| Crystal | Space group | Theory | Result |
|---|---|---|---|
| RbBaSiO$_3$(OH) | P2$_1$, #4 | r2SCAN | Rb 4p PDOS per atom integrated over occupied states 6.0; Rb 4p-band center vs. VBM (occupied states) -9.25 eV; Ba 5p PDOS per atom integrated over occupied states 5.9; Ba 5p-band center vs. VBM (occupied states) -10.58 eV; H 1s PDOS per atom integrated over occupied states 0.4; H 1s-band center vs. VBM (occupied states) -6.76 eV |
| CmPdCuSi2 | I-4m2 | r2SCAN | Cm 6d PDOS at E$_F$ (states/eV/Cm atom) 0.45; Cm 5f PDOS at E$_F$ (states/eV/Cm atom) 0.10; palladium 4d density of states at the Fermi energy per eV per palladium atom 0.20; copper 3d density of states at the Fermi energy per eV per copper atom 0.12; silicon 3p density of states at the Fermi energy per eV per silicon atom 0.28 |
| CaSnF$_4$ | P4/mmm, #123 | r2SCAN+SOC | E$_g$ (r2SCAN+SOC) 3.71 eV |
| MoB2O6 | Ibam | r2SCAN | electron effective mass along c 2.3 m₀ |
| LaYAg2 | P4/mmm | r2SCAN | magnetic moment on the lanthanum atom 0.07 μ_B |
| La$_4$Cu$_3$Ag | Pmm2, #25 | r2SCAN | ⟨V$_{Bader}$⟩(La) 26.7 Å3; ⟨V$_{Bader}$⟩(Cu) 24.1 Å3; ⟨V$_{Bader}$⟩(Ag) 28.5 Å3 |
| TlAg$_2$CdCl$_8$ | P2/m, #10 | r2SCAN+rVV10 | effective mass of electrons along the crystallographic b axis 1.6 m₀ |
| C11H10O2 | P21 | r2SCAN+rVV10 | C 2p PDOS per atom integrated over occupied states 2.8; C 2p-band center vs. VBM (occupied states) -5.51 eV; H 1s PDOS per atom integrated over occupied states 0.6; H 1s-band center vs. VBM (occupied states) -6.43 eV; O 2p PDOS per atom integrated over occupied states 4.4; O 2p-band center vs. VBM (occupied states) -5.61 eV |
| LiNiGeO$_4$ | Imma, #74 | r2SCAN+U | E$_{hull}$ 7 meV per atom; density 5.00 g/cm³ |
| MnTeI | Pmmn, #59 | HSE06 | calculated band gap in one spin channel 1.97 eV |
| BaAu$_6$Al | R-3m, #166 | r2SCAN | barium 5d density of states at the Fermi energy per eV per barium atom 0.24; gold 5d density of states at the Fermi energy per eV per gold atom 0.044; aluminum 3p density of states at the Fermi energy per eV per aluminum atom 0.30 |
| Ti2NiZn | Pmma | r2SCAN | resistivity–mean free path product along the worst axis 38.7 ×10⁻¹⁶ Ω m² |